A nearest-neighbor Si<sub>Zr</sub>–Ti<sub>Zr</sub> pair in monoclinic zirconium oxide (charge state +1, total spin 1/2, approximate point group C1) was studied in HSE06 (remark: a lower, rearranged state exists), where its net spin magnetization summed over all O sites equals 1.03 electrons, its net spin magnetization summed over all Si sites equals -0.01 electrons, its net spin magnetization summed over all Ti sites equals 0.00 electrons and its net spin magnetization summed over all Zr sites equals -0.02 electrons.